Computed values

Crystal	Space group	Theory	Result
Y2Co4Si3P	P4mm	r2SCAN	nearest-neighbour Co–P distance 2.22 Å; nearest-neighbour Co–Si distance 2.25 Å; nearest-neighbour Y–P distance 2.99 Å; nearest-neighbour Y–Si distance 3.00 Å
ZrCoNi2	P4/mmm	r2SCAN	magnetic moment at the Zr site -0.16 μB; magnetic moment at the Co site 0.88 μB; magnetic moment at the Ni site 0.16 μB
AcMnTeO6	Cc	HSE06	largest sphere-integrated Mn moment magnitude 3.35 μB
ScTaS4	P2/m	r2SCAN+rVV10	elastic stiffness C11 143 GPa; elastic stiffness C12 27.9 GPa; elastic stiffness C13 9.2 GPa; elastic stiffness C22 149 GPa; elastic stiffness C23 8.1 GPa; elastic stiffness C33 40.0 GPa